crystal	system	theory	remark	result
AlN in the flat-layer P6_3/mmc-type hexagonal structure (planarity imposed), with Li on 4.17% and P on 4.17% of cation sites	fully relaxed Al<sub>44</sub>Li<sub>2</sub>P<sub>2</sub>N<sub>48</sub> supercell, one special quasi-random structure	r²SCAN+rVV10	-	volume/cation 19.27 Å³; axial ratio 1.258
clean Mo(110)	band of the C-H stretch of CH3 bonded to Ga and Mo (the lower in wavenumber of 2 such; one mode per cell) at the reacting site after the step GaMe3 → GaMe2* + Me*, cell area 1.1 nm²	PBEsol	not checked against measurements; the product may have lower forms	out-of-plane IR intensity per cell 0.7 km/mol